Computed values

[PBEsol on HSE06 geometries] silicon (Si), Te_Si-V_Si complex, charge -1, spin 1/2, about Cs symmetry, nucleus: Si with 4 Si at 2.36 Å, 4.0 Å from the atom with the most spin, mean of 2 alike: spin-up minus spin-down electron count in the atom's Voronoi cell = 0.013 electrons